crystal & space group & system & observed & functional & remark & result \\
\hline
BaPd3Ag2 & P6/mmm & (10-11) surface & - & DFT-r2SCAN & - & γ$_{surf}$ 1.12 J m⁻² \\
La$_{3}$Pd$_{4}$ & #148 & - & - & DFT-r2SCAN & - & ΔH$_{f}$ -0.86 eV atom⁻¹ \\
In2S3 & I41/amd & - & electronic permittivity 6.5 & DFT-r2SCAN & - & optical dielectric constant calculated with r2SCAN 6.34 \\
SrGaTaO$_{5}$ & #15 & - & - & DFT-HSE06 & - & theoretical smallest direct gap 5.31 eV; theoretical E$_{g}$ (with SOC) 5.22 eV \\
Nd3Ru2B2N3 & I4/mmm & - & - & DFT-r2SCAN & - & average volume per atom 14.2 Å³ per atom \\
CaWO4 & I41/a & - & - & DFT-HSE06 & - & theoretical smallest direct gap 5.66 eV \\
Ho$_{3}$RhO$_{6}$ & #148 & - & - & DFT-HSE06 & 4f levels left out & theoretical energy gap 3.86 eV \\
Ge32OSe31 & Pm-3m & - & - & DFT-r2SCAN & - & net magnetic moment μ 0.00 μ_B/atom \\